## BaCuScSe3 in P21/m
DFT-PBEsol results
remark: without LO-TO splitting
top zone-centre optical mode: 260 cm⁻¹

## GaHf2C in P6_3/mmc
HSEsol results
volume per atom: 16.0 Å^3/atom